Simulation summary

Compound  Space group  Case  Functional  Remark  Result
CoTiO2Br2  -  2D slab  RPBE  doubtful: the gap is so narrow that the bands may be crossed or inverted  computed band gap 0.05 eV
Zr2Pt2SSe7  P3m1  -  optB86b-vdW  doubtful: it includes the strain energy of another functional's geometry  formation energy -0.91 eV/atom
CuPt-ordered InGaSb2  -  -  DFT-PBEsol  without LO-TO splitting  highest zone-center phonon 207 cm-1
CuMg4As3  P-6m2  pressure: 4 GPa  DFT-PBEsol  -  volume 18.8 Å³/atom
MoW3S2Se6  -  2D slab, isotropic in-plane strain of +2%  r2SCAN+rVV10  doubtful  electron affinity 4.32 eV
Li2GaAlO4  C2221  -2% (001) biaxial strain  SevenNet-0+D3(BJ) (machine-learned potential)  -  energy relative to the unstrained cell 3.203 meV/atom; mean in-plane stress, positive in tension -2.306 GPa
Mg4InSb  R-3m  -  PBE+D3(BJ)  doubtful: it includes the strain energy of another functional's geometry  formation energy -0.14 eV/atom
GeS  -  2D slab, isotropic in-plane strain of -1.5%  DFT-PBE  -  energy relative to the unstrained cell 3.577 meV/atom; mean in-plane stress, positive in tension -0.803 N/m